First-principles data

At the r2SCAN+rVV10 level, the reaction F* + H* → HF(g) (recombinative desorption) at facing atoms of two dimer rows (Ge-F and Ge-H) on otherwise clean Si(001)-(2×1) surface (periodic surface cell, 2.36 nm²) shows a zero-point correction to the activation barrier of -0.11 eV.